r²SCAN predicts that rhombohedral In$_{4}$BAs$_{4}$Sb (space group R3m) has a calculated VBM–CBM gap of 0.00 eV.

PBEsol+D3(BJ) predicts that SrClI (space group C2/m) (on the lattice of CaClI) has a calculated VBM–CBM gap of 3.72 eV.

HSE gives ZnCoC4N4Se4 (space group I-4) a calculated VBM–CBM gap of 3.38 eV.

r²SCAN predicts that tetragonal Ca$_{2}$ZnWO$_{6}$ (space group I4/m) has a calculated VBM–CBM gap of 3.38 eV.

HLE17 gives orthorhombic SrZrO$_{3}$ (strontium zirconium oxide) (space group Cmcm) (P = 7.5 GPa) a calculated VBM–CBM gap of 4.08 eV.

WC predicts that YAuZn4 (space group F-43m) has a calculated VBM–CBM gap of 0.00 eV.

HSE predicts that tetragonal Ni$_{2}$AuCuIn$_{8}$ (space group P422) ([001]–[110] shear strain: +1.5%) has a calculated VBM–CBM gap of 0.00 eV.

HSE predicts that orthorhombic Y$_{3}$TaSe$_{7}$ (space group Cmcm) has a calculated VBM–CBM gap of 1.10 eV.